Simulation summary

Compound & Symmetry & System & Method & Remark & Result \\
\hline
CdMgTe$_2$ & P3m1 & native Cd interstitial (Cd$_{\mathrm{i}}$) & r2SCAN+rVV10 with HSE06 band edges & further charges may be stable & trap level E$_t$ − E$_v$ (+2/+1) 0.93 eV; trap depth E$_c$ − E$_t$ (+2/+1) 1.29 eV; trap level E$_t$ − E$_v$ (+1/0) 1.28 eV; trap depth E$_c$ − E$_t$ (+1/0) 0.94 eV \\
BaAs$_2$ & Pc & O atom occupying an As lattice site (O$_{\mathrm{As}}$), site at 0.9 0.35 0.71, multiplicity 2, Wyckoff letter a & r2SCAN+rVV10 with HSE06 band edges & - & trap level E$_t$ − E$_v$ (+1/-1) 0.23 eV; trap depth E$_c$ − E$_t$ (+1/-1) 0.60 eV \\
Bi$_3$O$_2$S$_3$ & I4/mmm & O-site vacancy (V$_{\mathrm{O}}$) & HSE06 & - & trap level E$_t$ − E$_v$ (+2/+1) 0.84 eV; trap depth E$_c$ − E$_t$ (+2/+1) 0.00 eV; trap level E$_t$ − E$_v$ (+1/0) 0.84 eV; trap depth E$_c$ − E$_t$ (+1/0) 0.00 eV \\
potassium lanthanum sulfide & R-3m & S-site vacancy (V$_{\mathrm{S}}$) & DD-RSH-CAM & further charges may be stable & trap level E$_t$ − E$_v$ (+2/+1) 2.67 eV; trap depth E$_c$ − E$_t$ (+2/+1) 1.55 eV; trap level E$_t$ − E$_v$ (+1/0) 3.72 eV; trap depth E$_c$ − E$_t$ (+1/0) 0.50 eV \\
α-aluminium oxide & R-3c & Si-vacancy pair (Si$_{\mathrm{Al}}$–V$_{\mathrm{Al}}$) & PBE0 & Si_Al–v_Al(+3) can rearrange into a lower defect; the host may rearrange around Si_Al–v_Al(+3); Si_Al–v_Al(+2) can rearrange into a lower defect; the host may rearrange around Si_Al–v_Al(+2); Si_Al–v_Al can rearrange into a lower defect & trap level E$_t$ − E$_v$ (+3/+2) 0.58 eV \\
eulytine-type BGO & - & native Ge interstitial (Ge$_{\mathrm{i}}$) & DD-RSH-CAM & - & trap level E$_t$ − E$_v$ (-2/-3) 4.94 eV; trap depth E$_c$ − E$_t$ (-2/-3) 1.14 eV; trap level E$_t$ − E$_v$ (-3/-4) 5.53 eV; trap depth E$_c$ − E$_t$ (-3/-4) 0.56 eV \\
monoclinic hafnium dioxide & - & Ba-La pair (Ba$_{\mathrm{Hf}}$–La$_{\mathrm{Hf}}$) & r2SCAN & the host may rearrange around Ba_Hf–La_Hf(0); the host may rearrange around Ba_Hf–La_Hf(-1) & trap level E$_t$ − E$_v$ (0/-1) 0.27 eV \\
β-silicon nitride & - & Si-O pair (Si$_{\mathrm{N}}$–O$_{\mathrm{i}}$) & PBE0 & Si_N–O_i(+1) can rearrange into a lower defect; the host may rearrange around Si_N–O_i(+1); Si_N–O_i can rearrange into a lower defect & trap level E$_t$ − E$_v$ (+1/-1) 2.67 eV \\
double perovskite CaBa$_2$TeO$_6$ & - & Ca antisite on the Te site (Ca$_{\mathrm{Te}}$) & r2SCAN with HSE06 band edges & further charges may be stable & trap level E$_t$ − E$_v$ (-1/-2) 2.07 eV; trap depth E$_c$ − E$_t$ (-1/-2) 3.15 eV; trap level E$_t$ − E$_v$ (-3/-4) 2.67 eV; trap depth E$_c$ − E$_t$ (-3/-4) 2.55 eV \\
BaSm2PtO5 & P4/mbm & V_Pt & HSE06 & 4f levels left out & trap level E$_t$ − E$_v$ (0/-2) 0.56 eV; trap depth E$_c$ − E$_t$ (0/-2) 3.33 eV \\
NASICON-type rubidium zirconium phosphate & - & Nb atom occupying a Zr lattice site (Nb$_{\mathrm{Zr}}$) & HSE06 & further charges may be stable & trap level E$_t$ − E$_v$ (+1/0) 3.50 eV; trap depth E$_c$ − E$_t$ (+1/0) 2.83 eV; trap level E$_t$ − E$_v$ (0/-1) 4.75 eV; trap depth E$_c$ − E$_t$ (0/-1) 1.58 eV \\
Co$_3$YO$_6$ & C2/m & Y antisite on the Co site (Y$_{\mathrm{Co}}$), 4h position, fractional coordinates 0, 0.17, 0.5 & r2SCAN with HSE06 band edges & further charges may be stable & trap level E$_t$ − E$_v$ (0/-1) 3.36 eV; trap depth E$_c$ − E$_t$ (0/-1) 0.81 eV; trap level E$_t$ − E$_v$ (-1/-2) 3.58 eV; trap depth E$_c$ − E$_t$ (-1/-2) 0.59 eV; trap level E$_t$ − E$_v$ (-2/-3) 4.04 eV; trap depth E$_c$ − E$_t$ (-2/-3) 0.13 eV \\
Ga$_2$InAs$_3$ & Cc & O atom occupying an As lattice site (O$_{\mathrm{As}}$), site at 0.36 0.41 0.11, multiplicity 4, Wyckoff letter a & HSE06 & - & trap level E$_t$ − E$_v$ (+1/-1) 0.77 eV; trap depth E$_c$ − E$_t$ (+1/-1) 0.24 eV \\
Ta$_3$Bi$_7$O$_{18}$ & P1 & Co atom occupying a Ta lattice site (Co$_{\mathrm{Ta}}$), site at 0.19 0.84 0.19, multiplicity 1, Wyckoff letter a & r2SCAN with HSE06 band edges & further charges may be stable & trap level E$_t$ − E$_v$ (0/-1) 0.12 eV; trap depth E$_c$ − E$_t$ (0/-1) 3.55 eV; trap level E$_t$ − E$_v$ (-1/-2) 0.91 eV; trap depth E$_c$ − E$_t$ (-1/-2) 2.75 eV; trap level E$_t$ − E$_v$ (-2/-3) 1.94 eV; trap depth E$_c$ − E$_t$ (-2/-3) 1.73 eV \\
Ag$_3$RbS$_2$ & C2/m & N atom occupying a S lattice site (N$_{\mathrm{S}}$), 4i position, fractional coordinates 0.48, 0, 0.77 & HSE06 & - & trap level E$_t$ − E$_v$ (+1/0) 0.12 eV; trap depth E$_c$ − E$_t$ (+1/0) 1.03 eV; trap level E$_t$ − E$_v$ (0/-1) 1.01 eV; trap depth E$_c$ − E$_t$ (0/-1) 0.14 eV \\
germanium(IV) sulfide & I-42d & N atom occupying a S lattice site (N$_{\mathrm{S}}$) & HSE06 & - & trap level E$_t$ − E$_v$ (0/-1) 1.25 eV; trap depth E$_c$ − E$_t$ (0/-1) 2.45 eV \\